Computed values

Compound & Space group & Case & Theory & Remark & Ionization potential [eV] \\
\hline
SbAsO3 & - & sheet & r2SCAN+D3(BJ)-ATM & - & 6.2 \\
LiSn3BiTe5 & - & (11-20) film, approximately 9 Å thick, indexed in the ordered unit cell, with Ge on the outermost Sn sites & DFT (r2SCAN) & - & 4.7 \\
Cs2VF4 & I4/mmm & (001) surface, 21.9 Å film & DFT-PBEsol & not the ground state; doubtful: the result may have an error that comes from the set-up or the analysis & 1.3 \\
(100) InB4Sb5 surface & Imm2 & film thickness 7.5 Å & HSE12 & doubtful: this k-mesh is coarse for a metal & 5.3 \\
Na2LiCoH6 & P-3m1 & (11-20) surface, 10.0 Å film & hybrid DFT (HSE06) & - & 6.0 \\
(110) MgHN surface & Ama2 & film thickness 3.5 Å & DFT (r2SCAN) & - & 4.7 \\
BaZrN2 & - & (100) film, around 10 angstroms thick, outermost barium swapped out for strontium & hybrid DFT (HSE06) & - & 3.4 \\
(11-20) AlB3As4 surface & R3m & film thickness 7.0 Å & r2SCAN+SOC & - & 5.3 \\
YHSe2 & - & neutral Se vacancy defect (Vac_Se) (4-fold site) in a sheet, 32-atom supercell & DFT (LDA) & - & 4.5 \\
(100) HgC4N2H4Br2 surface & C2/m & film thickness 11.9 Å & DFT-PBEsol & - & 5.8 \\
InTe & R-3m & sheet, 1L & DFT (LDA) & - & 5.3 \\
(11-20) Cs5AuAs2 surface & R-3m & film thickness 6.1 Å & HSE12 & - & 1.4 \\
MgCN2 & R-3m & (11-20) surface, 4.9 Å film & hybrid DFT (HSE06) & - & 5.8 \\
(010) LaO2 surface & C2/m & film thickness 6.1 Å & DFT (r2SCAN) & - & 3.6 \\
P2WO8 & - & N substituting for P in a sheet, 1 in 6 & hybrid DFT (HSE06) & doubtful & 11.0 \\
(001) LaBiO4 surface & C2/c & film thickness 4.1 Å & r2SCAN+D3(BJ)-ATM & - & 6.1 \\
(10-10) Pb2SnS2Te surface & P-3m1 & film thickness 14.8 Å & DFT (r2SCAN) & - & 5.1 \\
(100) CaRhSiN surface & P4/nmm & film thickness 3.9 Å & DFT-PBEsol & - & 3.6 \\
(010) KCl2 surface & C2/m & film thickness 8.6 Å & TASK & - & 6.2 \\
NaInSe2 & R-3m & (11-20) surface, 9.9 Å film & PBEsol+D3 & - & 4.9 \\
HfPt4S2Se8 & Cm & sheet, 1L & r2SCAN+D3(BJ) & - & 5.5 \\
AsP5 & Cm & sheet, 3-layer slab & r2SCAN+D3(BJ) & doubtful & 5.0 \\
(010) Pb2CdS2Se surface & P1 & film thickness 8.4 Å & optB88-vdW & - & 5.0 \\
Ta3TeI7 & P6_3mc & sheet, 2-layer slab & r2SCAN+D3(BJ)+SOC & doubtful & 5.3 \\